Q: What does SCAN give for a neutral interstitial O atom in trigonal Al$_5$Cu [P$\bar{3}$m1] (24-atom supercell, Cu-rich conditions) (remark: doubtful: it includes the strain energy of another functional's geometry)?
A: The formation energy E$_f$ is -4.0 eV.